With GGA-PBEsol, we obtain for GaBP2 [#156] (remark: doubtful: the gap is so narrow that the bands may be inverted) a hole mass (harmonic mean over directions) of 0.324 m_e.

Calculations on scandium indium oxide (ScIn3O6) [#146] (on the lattice of In3GaO6) with DFT-LDA (remark: doubtful) yield a hole mass (harmonic mean over directions) of 1.799 m_e.

With GGA-PBE, we obtain for cesium lanthanum molybdenum oxide (CsLaMoO5) [#129] (at 3 GPa) (remark: doubtful) a hole mass (harmonic mean over directions) of 2.686 m_e.

With PBE+D3(BJ), we obtain for Cd2SSe [#156] (+2.25% biaxial strain in the (11-20) plane, other dimensions held) a hole mass (harmonic mean over directions) of 0.314 m_e.

Calculations on SiWO5 [#107] (at 8 GPa) with GGA-PBEsol (remark: doubtful) yield a hole mass (harmonic mean over directions) of 1.309 m_e.

With PBE+D3, we obtain for AlB5N5P [Amm2] a hole mass (harmonic mean over directions) of 0.434 m_e.

With PBE+D3(BJ), we obtain for CaK2H2Br2 [#123] (remark: doubtful) a hole mass (harmonic mean over directions) of 2.224 m_e.

With GGA-PBEsol, we obtain for scandium gallium aluminum nitride (ScGaAl2N4) [#156] a hole mass (harmonic mean over directions) of 0.703 m_e, a shear modulus (Hill average) of 73.84 GPa, a Young's modulus (Hill average) of 194.7 GPa, an elastic constant C11 of 311.4 GPa and an elastic constant C12 of 119.8 GPa.

Calculations on AlGe2TaO6 [#225] with GGA-PBE (remark: doubtful) yield a hole mass (harmonic mean over directions) of 1.458 m_e.

With DFT-LDA, we obtain for magnesium zinc oxide (MgZn5O6) [#8] (-0.8% biaxial strain in the (001) plane) a hole mass (harmonic mean over directions) of 0.565 m_e, an energy relative to the unstrained cell of 0.801 meV/atom and a mean in-plane stress, positive in tension of -1.435 GPa.

With r²SCAN, we obtain for yttrium aluminum indium nitride (YAl3InN5) [#44] (on the lattice of YSc3InN5) (remark: doubtful) a hole mass (harmonic mean over directions) of 0.425 m_e.

Calculations on C [Ia-3] (+2.4% biaxial strain in the (110) plane) with rSCAN yield a hole mass (harmonic mean over directions) of 0.468 m_e. Measurements on unstrained C (diamond, Fd-3m) find a hole mass of 0.75 m_e (298 K).

With GGA-PBE, we obtain for barium calcium titanium oxide (BaCaTi2O6) [#99] (-1.5% biaxial strain in the (001) plane) (remark: doubtful) a hole mass (harmonic mean over directions) of 1.575 m_e.

With r²SCAN+D3(BJ), we obtain for indium gallium telluride (InGa5Te6) [#8] a hole mass (harmonic mean over directions) of 0.224 m_e.

Calculations on Mg3H4O5 [#164] (-1% uniaxial strain along [1-100]) with rev-vdW-DF2 yield a hole mass (harmonic mean over directions) of 1.321 m_e, an energy relative to the unstrained cell of 0.532 meV/atom and a uniaxial stress, positive in tension of -1.706 GPa.

Calculations on cubic BaCl2 [Fm-3m] (+1.5% uniaxial strain along [001]) with r²SCAN yield a hole mass (harmonic mean over directions) of 1.258 m_e.